Simulation summary

PbSnI4 in P2/m, no. 10, two-dimensional crystal, 3 layers by LDA -> calculated band gap 1.90 eV
Sc4InN5 in Immm by GGA-PBE -> electron effective mass 0.31 electron masses
HfZrTi2O8 in Pmm2, no. 25, Nb-for-Ti substitution (site 1 of 2), 1 in 4 by GGA-PBE -> lattice constant a 3.933 Å, lattice constant b 3.957 Å, lattice constant c 10.23 Å, mean distance from the doped site to its 6 nearest neighbours 2.015 Å, change in volume per atom 1.612 %
GeSiO4 in Cmmm by HSE06@PBE -> calculated widest gap near the Fermi level 4.638 eV, calculated gap between filled and empty levels 4.638 eV
(0001)-oriented alpha-gallia surface, 9.0 Å film by r²SCAN -> calculated band gap 3.50 eV; vs expt.: bulk Ga2O3 (α, corundum, R-3c): band gap 5.1 eV
β-gallium(II) telluride, two-dimensional crystal, 1 layer by PBE+D3(BJ) -> cleavage energy 0.31 J/m²
BST50 in P4mm, no. 99, neutral Ti vacancy (6-fold site), 30-atom cell by r²SCAN (remark: doubtful: the moment doesn't fit the electron count, so bands are partly filled on this k-mesh) -> net spin moment of the cell 3.625 μB, largest spin moment on one atom 0.502 μB
ScInSe3 in P3m1, sheet, 2 layers by optB88-vdW (remark: doubtful) -> work function 4.05 eV
ordered GeS0.5Te0.5 in Pm, no. 6, neutral Te vacancy, under +0.8% of biaxial strain in the (001) plane (on the ordered crystal's own axes), 32-atom cell by GGA-PBE -> mean outward shift of the defect site's first shell of neighbours -0.105 Å, largest shift of a host atom 0.567 Å
Na3In in I4/mmm, neutral N interstitial, 32-atom cell by GGA-PBEsol -> density of states within about 0.4 eV of the Fermi level 0.476 states/eV per atom
ordered AlP0.75As0.25 in R3m, no. 160, Te-for-P substitution (site 4 of 6), 16.7% Te by GGA-PBEsol -> lattice constant a 3.922 Å, lattice constant c 79.11 Å, mean distance from the doped site to its 4 nearest neighbours 2.692 Å, change in volume per atom 4.270 %
HfSTe in P3m1, no. 156 by PBE+D3(BJ) -> lattice constant a 3.739 Å, lattice constant c 6.237 Å
Li2CaGeSO3 in Cm, Ga substituting for Ge, 1 in 4 by PBEsol+D3(BJ) -> calculated widest gap near the Fermi level 3.549 eV, calculated gap between filled and empty levels 0.000 eV
monoclinic hafnium dioxide, neutral O vacancy (3-fold site), 24-atom cell, Hf-rich by GGA-PBEsol -> formation energy 1.16 eV
strontium chloride, (010) thin film, about 13 Å thick, with F for the outermost Cl by revPBE+D3(BJ) -> electron affinity 1.25 eV
TaSSe in R3m, no. 160, two-dimensional crystal, 1 layer by LDA -> calculated band gap 0.00 eV; vs expt.: bulk TaSSe (1T, P-3m1): band gap 0 eV (a metal, no gap)